{"compound": "shorted FeCAP made of (001)-oriented Pca21 ZrO2 and (111)-oriented, nitrogen-terminated VN electrodes", "system": "8 cation monolayers, rocksalt VN epitaxially strained to the ferroelectric, atomically sharp interfaces, monodomain, P referenced to the Fm-3m fluorite phase", "method": "RPBE on r2SCAN+rVV10 geometries", "remark": "the same calculation in HSE06 missed its lab check; the electrode is strained by up to 5.0%; an electrode reconstructed", "electron barrier (interface that the polarization points away from) [eV]": 1.81, "electron barrier (interface that the polarization points toward) [eV]": 2.28, "hole barrier (interface that the polarization points away from) [eV]": 2.17, "hole barrier (interface that the polarization points toward) [eV]": 1.70}
{"compound": "Al(001)/P4mm-PbZr0.5Ti0.5O3(001)/Al(001) junction in short circuit", "system": "17 cation planes thick, ending in PbO, ordered alloy, fcc Al strained to fit the film, abrupt single-domain model", "method": "LDA on r2SCAN+rVV10 geometries", "remark": "the same calculation in HSE06 missed its lab check; an electrode reconstructed; a band edge may be pinned at the Fermi level", "electron barrier (interface that the polarization points away from) [eV]": 0.86, "electron barrier (interface that the polarization points toward) [eV]": 0.26, "hole barrier (interface that the polarization points away from) [eV]": 1.49, "hole barrier (interface that the polarization points toward) [eV]": 2.09}